Simulation summary

Ir3Pd3Pt4H2 (space group P-4m2)
functional: r2SCAN, from the optical spectrum
plasma energy of the free electrons: 6.06 eV

Ti4RhC3 (space group R-3m)
functional: r2SCAN
net magnetic moment: 0.00 μB per atom